Calculated properties

At the r2SCAN+rVV10//rev-vdW-DF2 level, NH3 adsorbed on Rh(211) precovered with 2.8 CH2CHCH2 per nm² (1.07 nm² cell) (remark: the same calculation in rev-vdW-DF2 missed its lab check on clean surfaces; the slab's lower magnetic state isn't used) shows a chemisorption or physisorption energy (negative if bound) of -1.03 eV and a ΔE_ads relative to the clean surface (positive = weaker adsorption) of 0.30 eV.
According to r2SCAN+rVV10//rev-vdW-DF2, Ru(CH2CHCH2)2(cod) adsorbed on Ru(0001) precovered with 7.5 NH per nm² (1.59 nm² cell, cod: 1,5-cyclooctadiene) (remark: the same calculation in rev-vdW-DF2 missed its lab check on clean surfaces; the layer has a lower arrangement that the search missed) has a chemisorption or physisorption energy (negative if bound) of -1.08 eV.
At the ωB97M-V//r2SCAN+rVV10 level, CO adsorbed on GaN(0001) with 3/4 ML F (three F per four top Ga atoms) (coverage 0.95 per nm², intact) (remark: not checked against measurements; the slab has an unscreened polarization field) shows an E_slab+ads − E_slab − E_ads,free of -0.87 eV.
At the rev-vdW-DF2//r2SCAN+rVV10 level, clean alpha-phase Al2O3(1-102) substrate after CF2 adsorption (coverage 0.82 per nm², intact) (remark: not checked against measurements; at best metastable, as a reacted form is lower in r2SCAN+rVV10; a bond of the surface opens) shows an E_slab+ads − E_slab − E_ads,free of -1.29 eV.
According to r2SCAN+rVV10//rev-vdW-DF2, adsorbed Rh(CH2CHCH2)(CO)2 on RhAl(110) (mixed Al/Rh termination, CH2CHCH2 precoverage 2.0 nm⁻²) (1.01 nm² cell) (remark: the same calculation in rev-vdW-DF2 missed its lab check on clean surfaces) has a chemisorption or physisorption energy (negative if bound) of -3.23 eV and a ΔE_ads relative to the clean surface (positive = weaker adsorption) of 0.10 eV.
At the r2SCAN+rVV10//rev-vdW-DF2 level, SiH2Cl2 adsorbed on the Ni/Si-terminated (111) surface of NiSi precovered with 1.3 iPr-amd per nm² (1.54 nm² cell, iPr-amd: N,N'-diisopropylacetamidinate) (remark: the same calculation in rev-vdW-DF2 missed its lab check on clean surfaces) shows a chemisorption or physisorption energy (negative if bound) of -0.55 eV.
According to ωB97M-V//r2SCAN+rVV10, atomic nitrogen adsorbed on the GaAs(110) surface with one OH on each topmost Ga atom and one H on each topmost As atom (coverage 0.74 per nm²) (remark: not checked against measurements; the surface is metastable, as it has a lower form; at best metastable, as a reacted form is lower in r2SCAN+rVV10; a bond of the surface opens) has an E_slab+ads − E_slab − E_ads,free of -3.00 eV and an Ead referenced to 0.5 N2 of 2.01 eV.
According to RPBE//rev-vdW-DF2, O2 adsorbed on Ir(100) (remark: the same calculation in rev-vdW-DF2 missed its lab check) has a chemisorption or physisorption energy (negative if bound) of -1.32 eV and a formation energy referenced to gas-phase H2O and H2 of 3.40 eV.
According to HSE06-D3//r2SCAN+rVV10, acetic acid adsorbed on α-cristobalite SiO2(101) with 4.9 NH2 per nm² (coverage 0.61 per nm², intact) (remark: not checked against measurements; the surface is metastable, as it has a lower form) has an E_slab+ads − E_slab − E_ads,free of -0.79 eV.
According to RPBE//rev-vdW-DF2, SiHCl3 adsorbed on Si-terminated MnP-type RhSi(011) (axes b < a < c) precovered with 10.1 F per nm² (1.58 nm² cell) (remark: the same calculation in rev-vdW-DF2 missed its lab check on clean surfaces; the surface itself rearranges; the layer rearranges into a lower form than its reference; may include a further rebuilding of the surface) has a chemisorption or physisorption energy (negative if bound) of 0.65 eV.
At the RPBE//rev-vdW-DF2 level, NbI5* on Si-terminated NbSi2(10-12) precovered by CH3* at 6.5 nm⁻² (1.53 nm² cell) (remark: the same calculation in rev-vdW-DF2 missed its lab check on clean surfaces; the surface itself rearranges; includes a transfer of charge that depends on the cell, and is probably overstated; may include a further rebuilding of the surface) shows a chemisorption or physisorption energy (negative if bound) of -0.07 eV.
According to r2SCAN+rVV10//rev-vdW-DF2, TiCl4 on Si-terminated C54 TiSi2(111) with 5.9 preadsorbed I atoms per nm² (1.36 nm² cell) (remark: the same calculation in rev-vdW-DF2 missed its lab check on clean surfaces; the layer has a lower arrangement that the search missed) has a chemisorption or physisorption energy (negative if bound) of -0.42 eV.
At the vdW-DF2 level, CF2 on the clean (001) surface of tetragonal β-Mo2N-type W2N (coverage 0.68 per nm², intact) (remark: the same calculation in r2SCAN+rVV10 missed its lab check; the surface is metastable, as it has a lower form; at best metastable, as a reacted form is lower in r2SCAN+rVV10) shows an E_slab+ads − E_slab − E_ads,free of -2.64 eV.
At the r2SCAN+rVV10//rev-vdW-DF2 level, N2 on the (110) surface of molybdenum precovered with 10.7 CO species per nm² (1.12 nm² cell) (remark: the same calculation in rev-vdW-DF2 missed its lab check on clean surfaces; the layer rearranges into a higher form than its reference, and a lower one may exist) shows a chemisorption or physisorption energy (negative if bound) of -0.40 eV and a ΔE_ads relative to the clean surface (positive = weaker adsorption) of 1.39 eV.
According to RPBE-D3//r2SCAN+rVV10, Si(OEt)4 adsorbed on a free monolayer of MoS2, with one top S in 16 missing (coverage 0.72 per nm², intact) (remark: not checked against measurements) has an E_slab+ads − E_slab − E_ads,free of -0.84 eV.
At the r2SCAN+rVV10//rev-vdW-DF2 level, H2 adsorbed on the mixed aluminum/nickel-terminated (110) face of NiAl already covered with 7.5 iodine atoms per square nanometer (0.94 nm² cell) (remark: the same calculation in rev-vdW-DF2 missed its lab check on clean surfaces) shows a chemisorption or physisorption energy (negative if bound) of -0.05 eV and a ΔE_ads relative to the clean surface (positive = weaker adsorption) of -0.02 eV.
According to r2SCAN+rVV10, SF6 adsorbed on bare β-Si3N4(0001) (coverage 0.67 per nm², intact) (remark: not checked against measurements; the surface is metastable, as it has a lower form; at best metastable, as a reacted form is lower in r2SCAN+rVV10) has an E_slab+ads − E_slab − E_ads,free of -0.45 eV.
At the rev-vdW-DF2 level, adsorbed SiHCl3 on CoSi(100) (mixed Co/Si termination, CH2CHCH2 precoverage 3.4 nm⁻²) (1.17 nm² cell) (remark: this method missed its lab check on clean surfaces; the layer rearranges into a higher form than its reference, and a lower one may exist) shows a chemisorption or physisorption energy (negative if bound) of -0.88 eV.
At the optB88-vdW//rev-vdW-DF2 level, SiHCl3* on Si-terminated CoSi2(111) precovered by CH2CHCH2* at 6.3 nm⁻² (1.12 nm² cell) (remark: the same calculation in rev-vdW-DF2 missed its lab check on clean surfaces; the surface itself rearranges; the search may have missed a lower arrangement of the layer) shows a chemisorption or physisorption energy (negative if bound) of -0.59 eV and a ΔE_ads relative to the clean surface (positive = weaker adsorption) of -0.09 eV.
According to r2SCAN+rVV10//rev-vdW-DF2, Al(CH3)3 adsorbed on Al-terminated γ-TiAl(110) precovered with 17.5 Al per nm² (1.37 nm² cell) (remark: the same calculation in rev-vdW-DF2 missed its lab check on clean surfaces; an adsorbed state may be short-lived; the slab's lower magnetic state isn't used) has a chemisorption or physisorption energy (negative if bound) of -0.98 eV and a ΔE_ads relative to the clean surface (positive = weaker adsorption) of 0.22 eV.